Computed values

r²SCAN run on L12 Ir3Ti, W_Ir, 1 in 24 finished: substitutional energy = 1.1 eV
r²SCAN run on PtCoFe9Mn (No. 99), Cu_Fe (site 2 of 6), 1 in 18 finished: lattice parameter a = 4.087 angstrom, c-axis length = 8.815 angstrom, avg. dopant–NN distance (8 neighbors) = 2.479 angstrom, relative change in volume per atom = 0.271 %
GGA-PBEsol run on AlRu2W (No. 225) finished: lowest optical phonon frequency at Γ (imaginary shown as negative) = 146.7 cm^-1
HSE06 run on Zn2Pd3O8(100) (No. 12), 9.4 Å film finished: surface energy per unit area = 0.3 J/m²